DFT results

Within r²SCAN, tetragonal CrAlP₂ [I4̄2d, #122] is found to have an E_form of -0.3 eV per atom. Within r2SCAN+rVV10, orthorhombic MnBr₂ [Pnnm, #58] is found to have a crystal density of 4.62 g/cm³ and a cohesive energy E_c of 3.33 eV per atom. Experimentally, MnBr2 (P-3m1) has a density of 4.385 g/cm³ (298 K, specific gravity 25/4 C) and a cohesive energy of 3.09 eV per atom (heats of formation). Within r2SCAN+rVV10, monoclinic AsTe₂ [C2, #5] is found to have a magnetic moment of 0.0 μB/atom. Within r2SCAN+rVV10, Hg9O8Cl2 [P-1] is found to have an atomic volume of 18 Å³/atom.